| crystal | system | theory | remark | lower bound on the uptake rate on Mo(110) relative to that on AlN at 400 °C, as log10 | lower bound on the uptake rate on Mo(110) relative to that on AlN at 550 °C, as log10 | upper limit of log10 of the uptake rate on Mo(110) over that on AlN at 400 °C | upper limit of log10 of the uptake rate on Mo(110) over that on AlN at 550 °C |
|---|---|---|---|---|---|---|---|
| bare Mo(110) versus AlN(0001), with NH2 on three in four of the top Al atoms and NH3 on the rest | initial uptake of MoCl5 after the inhibitor pyridine (100 Pa; a full layer wherever it stays), precursor at 10 Pa | transition-state theory on optB88-vdW//r2SCAN+rVV10 (no better than guessing on published processes) | r2SCAN+rVV10 missed its lab check on sticking probabilities; first steps on ideal surfaces, not a film's selectivity; the limits are for a further step that takes 1 s or no time; this approach missed its lab check on selectivity; uptake on AlN may be too low; uptake on Mo(110) may be too high | -3.3 | -5.1 | 3.4 | 3.6 |